InAl<sub>2</sub>YN<sub>4</sub> [Pmm2] by PET-OMat-S+D3(BJ) (machine-learned potential) -> ΔE<sub>f</sub> -0.97 eV per atom
HfPdO<sub>3</sub> [R-3], +3% uniaxial strain along [0001] by PBE -> mean transverse strain ε<sub>trans</sub> -0.828 %
iron(III) niobate (FeNbO<sub>4</sub>) [Cmmm], +1% biaxial strain in the (001) plane by PBEsol (remark: not the ground state) -> magnetic moment 0.82 μB per atom
Ta<sub>3</sub>ZrSi<sub>4</sub> [Pmmm] by PBE -> density of states within about 0.2 eV of the Fermi energy 0.378 states/eV per atom
AlIn<sub>2</sub>ScN<sub>4</sub> [P-42m], on the lattice of ScGa2AlN4 by PBEsol -> ⟨ε<sub>∞</sub>⟩ 6.249, directionally averaged long-wavelength refractive index 2.500, birefringence n<sub>∥</sub> − n<sub>⊥</sub> relative to the optic axis -0.034
MoWTe<sub>4</sub> [P-6m2] by GW (G0W0 from PBE) -> calculated band gap E<sub>g</sub> 1.03 eV
Hf3V2Se10 [P-3m1], +1.5% biaxial strain in the (0001) plane by PBE+D3(BJ) (remark: doubtful) -> density of states within about 0.4 eV of the Fermi energy 0.416 states/eV per atom, largest on-site spin moment 1.310 Bohr magnetons, elastic strain energy 3.778 meV atom⁻¹
GaZrSrSb [Amm2] by PBE -> V/N 27.6 A^3/atom
NdNaO<sub>2</sub> [I4<sub>1</sub>/amd] by PBEsol+U (remark: not the ground state; doubtful: the cell isn't fully relaxed) -> magnetic moment 0.75 μB per atom
Pt<sub>3</sub>Co<sub>3</sub>Fe<sub>2</sub> [P-4m2], +1.6% biaxial strain in the (001) plane by rSCAN -> magnetic moment 1.62 μB per atom
TiGe [F-43m] by PBEsol (remark: doubtful: the cell is unstable against strain in DFT) -> stiffness matrix element C11 53.79 GPa, stiffness matrix element C12 71.96 GPa, stiffness matrix element C44 -19.09 GPa
tetragonal RbMg$_{2}$AsS [I$\bar{4}$m2] by PET-MAD-S 1.6 (machine-learned potential) -> ΔE<sub>f</sub> -0.99 eV per atom
Co2Ni3Si10 [C2/m], +2% biaxial strain in the (001) plane by PBE -> V/N 13.3 A^3/atom
Sr2BiTaO6 [Amm2] by PET-MAD-S 1.6 (machine-learned potential) -> V/N 16.7 A^3/atom
CoMnO3 [R-3], +3% uniaxial strain along [0001] by PBEsol -> cell length a 4.769 angstrom, lattice parameter c 14.06 angstrom, ρ 5.824 g/cm³, mean nearest-neighbour distance 1.875 angstrom, d<sub>min</sub>(O–first shell) 1.858 angstrom, maximum first-shell O–neighbour separation r<sub>max</sub> 2.129 angstrom [experiment: unstrained CoMnO3 (ilmenite, R-3): a = 4.933, c = 13.71 Å (298 K)]
CuSnO<sub>2</sub> [P4mm] by revPBE+D3(BJ) -> density of states within about 0.2 eV of the Fermi energy 0.323 states/eV per atom, Fermi velocity averaged over the Fermi surface 4.070 10⁵ m/s
TiMg<sub>2</sub>GeO<sub>6</sub> [R3], at 20 GPa by PBEsol -> V/N 9.1 A^3/atom
ZnCdO<sub>2</sub> [R3m] by PBE -> wavenumber of the lowest-lying optical phonon at the Brillouin zone centre (negative if imaginary) 62.82 cm⁻¹
IrWO<sub>6</sub> [P4/mmm] by r2SCAN -> density of states within about 0.2 eV of the Fermi energy 0.387 states/eV per atom
Ga<sub>6</sub>SbPSe<sub>4</sub> [C2/m] by PET-MAD-S 1.6 (machine-learned potential) -> wavenumber of the lowest-lying optical phonon at the Brillouin zone centre (negative if imaginary) 12.79 cm⁻¹
Ta<sub>3</sub>Hf<sub>2</sub>V<sub>3</sub>C<sub>8</sub> [Pm], +3% biaxial strain in the (100) plane by PBE -> density of states within about 0.4 eV of the Fermi energy 0.493 states/eV per atom, ⟨σ<sub>∥</sub>⟩ (tension positive) 16.39 GPa
TiWTe8 [P422] by PBE -> ρ 6.980 g/cm³, mean nearest-neighbour distance 2.849 angstrom, cell length a 6.571 angstrom, lattice parameter c 6.901 angstrom, average Ti-site bond length (8 nearest neighbors) 2.890 angstrom
In<sub>6</sub>P<sub>5</sub>As [C222], +1% biaxial strain in the (001) plane by PBEsol -> maximum first-shell In–neighbour separation r<sub>max</sub> 2.620 angstrom, lattice strain perpendicular to the (001) planes -1.101 %
InScN<sub>2</sub> [C2/m], +2.25% biaxial strain in the (001) plane by LDA -> maximum first-shell N–neighbour separation r<sub>max</sub> 2.366 angstrom, lattice strain perpendicular to the (001) planes -1.359 %
Sn3Ge3Si4 [Imm2], +3.6% biaxial strain in the (100) plane, other dimensions held by PBE -> mean nearest-neighbour distance 2.571 angstrom, d<sub>min</sub>(Sn–first shell) 2.649 angstrom, maximum first-shell Sn–neighbour separation r<sub>max</sub> 2.718 angstrom
rock-salt scandium monosulfide, +0.75% biaxial strain in the (110) plane by BLYP (remark: without LO-TO splitting) -> highest Γ-point phonon frequency 267 cm⁻¹
Al<sub>2</sub>BiLaO<sub>6</sub> [P4<sub>2</sub>/mcm], -2% biaxial strain in the (001) plane by r2SCAN -> lattice strain perpendicular to the (001) planes 1.776 %
Nb2WMoSe8 [Pmm2], -0.75% uniaxial strain along [001] by PBE+D3(BJ) (remark: doubtful: the average over energy may be far from the value at the Fermi level itself, and can even change the other way) -> density of states within about 0.4 eV of the Fermi energy 0.478 states/eV per atom
Al<sub>2</sub>Ru [I4/mmm] by LDA (remark: without LO-TO splitting) -> highest Γ-point phonon frequency 456 cm⁻¹
PbMg<sub>7</sub>Se<sub>6</sub>Te<sub>2</sub> [Amm2] by HSE06@PBE -> calculated lowest direct bandgap 2.581 eV
Ti<sub>3</sub>PdGe<sub>2</sub>Si<sub>2</sub> [Pm] by MACE-MPA-0 (machine-learned potential) -> ΔE<sub>f</sub> -0.41 eV per atom
Ni<sub>3</sub>PdGe<sub>2</sub>Si<sub>2</sub> [Pm], +0.8% biaxial strain in the (100) plane by PBE+rVV10L -> density of states within about 0.2 eV of the Fermi energy 0.300 states/eV per atom, ⟨σ<sub>∥</sub>⟩ (tension positive) 1.822 GPa